Computed values

| Crystal | Space group | Method | Formation energy from the elements [eV/atom] |
|---|---|---|---|
| Sc3FeGe3 | C2/m | r2SCAN | -0.7 |
| LaS5Se | P1 | r2SCAN+rVV10 | -0.7 |
| Al4ErFe8 | I4/mmm | r2SCAN | -0.2 |
| AsNaO5Sn | C2/c | r2SCAN+rVV10 | -1.8 |